With HSE06 at r2SCAN's lattice, we obtain for the Al(La)-Y(La) complex in hexagonal La2O3 (net charge 0, C1 with pseudo-Cs symmetry) a mean distance from Al to 4 O neighbours (for the defect's Al) of 1.797 Å.
With r2SCAN+rVV10, we obtain for the reaction O-AlMeCl* + H → O-AlMe* + HCl (ligand's removal by a hydrogen atom; following O-H* + AlMe2Cl → O-AlMeCl* + CH4; the grafted Al is bonded to one O and one OH of the surface) on α-cristobalite SiO2(101) with a single-silanol density of 4.9 nm⁻² (simulation box cross-sectional area: 1.63 nm2) a H-Cl distance at the transition state (a bond that the reaction forms) of 1.40 Å and a Al-Cl distance at the transition state (a bond that the reaction breaks) of 2.76 Å.
Calculations on one H2O molecule in a-As2Se3 (most favorable site in one cell, center to nearest glass atom 2.62 Å before insertion, shortest contact after insertion 2.44 Å for H–Se) with rev-vdW-DF2 on r2SCAN+rVV10 geometries (remark: not checked against measurements; a learned potential made the glass) yield a solution energy (from the free gas, negative if bound) of -0.47 eV.
With HSE06 on r2SCAN geometries, we obtain for interstitial Cu at the core of the pure-edge Lomer dislocation with Ga core atoms in GaP [F-43m] (Burgers vector 1/2⟨110⟩, line along ⟨110⟩, glide plane (001), core structure: 5/7 ring, one defect per 15.4 Å of line) (remark: the same calculation in r2SCAN missed its lab check in Si; may be much too strong, as the cell's other dislocations add to the shear; includes the potential of a charged line, which depends on the cell; the crystal between the cell's cores is strongly sheared) a binding energy to the dislocation (positive if they attract, Fermi level 0.5 eV above the valence band) of 1.00 eV and a binding energy to the dislocation (positive if they attract, Fermi level 1.59 eV above the valence band) of 1.00 eV.
With LDA on r2SCAN+rVV10 geometries, we obtain for a freestanding (010)-oriented HfO2 thin film 6 cation layers thick, cut from the ferroelectric orthorhombic Pca2_1 phase (polar axis c, 2×1 cell, bare, doped with 2 Al for Hf and 1 O vacancy per 53 Å² cell, dopants in the second cation layer at the face with the higher vacuum level before doping) (remark: not checked against measurements) a solution energy (taking up corundum and giving off monoclinic HfO2) of 0.650 eV per Al and a change on doping in the vacuum-level step (face with the higher vacuum level before doping minus face with the lower vacuum level before doping) of -0.38 eV.
Calculations on an ordered monolayer of the amine C6H7N (R-NH2 → RNH2*, R = phenyl) on bare (111)-oriented iridium surface (3.93 molecules per square nanometre, with 2 in the computational cell) with rev-vdW-DF2 (remark: this kind of calculation missed its lab check) yield a monolayer thickness (from the uncoated surface's top atom to the molecules', not counting H) of 5.2 Å.
With harmonic transition-state theory on RPBE//rev-vdW-DF2, we obtain for the reaction iPr-amd* → CH3CH(CH2)NC(CH3)NCH(CH3)CH3* + H* on Ni/Si-terminated NiSi(010) (axes b < a < c) (iPr-amd: N,N'-diisopropylacetamidinate) (remark: may include a sideways shift of the top layer, which this method favours) a log10 of the forward rate constant in s⁻¹ (200 °C) of 1.6, a log10 of the forward rate constant in s⁻¹ (300 °C) of 3.5, a log10 of the forward rate constant in s⁻¹ (400 °C) of 4.8 and a log10 of the backward rate constant in s⁻¹ (300 °C, per site at unit coverages) of -1.1.
Calculations on O interstitial migration in Mo2C [Pbcn] (fastest direction: [001], at 1 bar H2O and 1 bar H2, dilute limit, compound formation neglected) with RPBE + harmonic transition-state theory on rescaled r2SCAN geometries and vibrations (remark: not checked against measurements; the lowest interstitial has a host atom off its site, which may take a high barrier to reach; in the undisturbed crystal it would dissolve less, bind to vacancies more strongly and perhaps move faster; reaching this path from the most stable site may cost more) yield a log10 of the permeability in atoms/(m s) (100 °C) of -22.8, a log10 of the permeability in atoms/(m s) (400 °C) of -3.8 and a log10 of the permeability in atoms/(m s) (800 °C) of 5.1.
With r2SCAN+rVV10, we obtain for initially bare GaAs(110), after adsorbing 0.7 HBr per nm² (1.35 nm² cell) a mean Bader charge (added Br bonded to 1 Ga) of -0.56 e and a mean Br-Ga bond length (added Br bonded to 1 Ga) of 2.336 Å.
With DFT (r2SCAN), we obtain for the S(O) defect in rutile SnO2 [P4_2/mnm] (spin-polarized, total moment 0 μB at charge state +6 and 1 μB at charge state +5, not the lowest-energy structure but a metastable one at charge state +5) (remark: it has rearranged away from the named sites; one charge is never the lowest (negative U); the same atoms are lower as another defect; an unsure charge correction; the carrier changes its orbital on the way; from an extrapolated curve; such barriers missed their lab check, and real ones can be far lower) a classical capture barrier from the configuration-coordinate curves (electron capture at charge +6) of 0.12 eV, a Marcus capture barrier (electron capture at charge +6) of 0.10 eV and a Marcus capture barrier (hole capture at charge +5) of 0.22 eV.
With r2SCAN+rVV10//rev-vdW-DF2, we obtain for SiHCl2* dissociation to SiHCl* and Cl* on C54-phase TiSi2(131) with mixed Si/Ti termination (indexed with a < b < c) (remark: not checked against measurements) a reaction energy (each species adsorbed separately) of -1.06 eV.
Calculations on gaseous (CH2SiH2)3 (name: 1,3,5-trisilacyclohexane) with G0W0@ωB97X-D3(BJ)//ωB97X-D3(BJ) yield a binding energy of occupied level 1 (counted from the highest, with levels of like energy grouped) of 10.6 eV, a binding energy of occupied level 2 (counted from the highest, with levels of like energy grouped) of 11.2 eV, a binding energy of occupied level 3 (counted from the highest, with levels of like energy grouped) of 11.7 eV, a binding energy of occupied level 4 (counted from the highest, with levels of like energy grouped) of 12.5 eV, a binding energy of occupied level 5 (counted from the highest, with levels of like energy grouped) of 13.7 eV and a binding energy of occupied level 6 (counted from the highest, with levels of like energy grouped) of 14.3 eV.
With HSE06 on r2SCAN+rVV10 geometries, we obtain for Al0.75Sc0.25N (wurtzite), O content 6.25% of anion sites, compensating cation vacancies 2.08% of cation sites ((0001) film, +3% biaxial strain, Al35Sc12N45O3 SQS cell, homogeneous polarization switching via the h-BN-like structure) a computed band gap (at the transition state) of 3.20 eV.
Calculations on gaseous Ga2(NHtBu)2Cl4 (from the crystal with space group P21/c, 2 formula units per primitive cell) with rev-vdW-DF2 yield a lowest harmonic wavenumber of 10 cm-1.
With DFT (r2SCAN), we obtain for an O atom (bonded to 3 Ga; 2.85 Å from the defect) at interstitial H (charge +1; as a hydroxyl; nearest metals Zn at 2.3 Å, Ga at 2.4 Å, Zn at 2.5 Å, Ga at 2.7 Å and Ga at 3.2 Å) in amorphous Ga-Zn-O with Ga:Zn = 2:1 (remark: such values missed their lab check; a learned potential made the glass; includes a lasting rearrangement of the glass) a quadrupole coupling C_Q of ¹⁷O of 6.21 MHz and a field-gradient asymmetry η of 0.13.
With HSE06 on r2SCAN geometries, we obtain for a Zn atom (bonded to 4 O and 1 H; to 4 O without the defect; 1.90 Å from the defect) at an O vacancy holding one H (charge -1; as H on metal; the missing O was bonded to 2 Ga and 2 Zn; nearest metals Ga at 1.1 Å, Ga at 1.7 Å, Zn at 2.3 Å, Zn at 2.4 Å and Zn at 3.5 Å) in amorphous Ga-Zn-O with Ga:Zn = 1:1 (remark: such values missed their lab check; a learned potential made the glass; metals trap two of the electrons) a quadrupole coupling C_Q of ⁶⁷Zn of 11.3 MHz.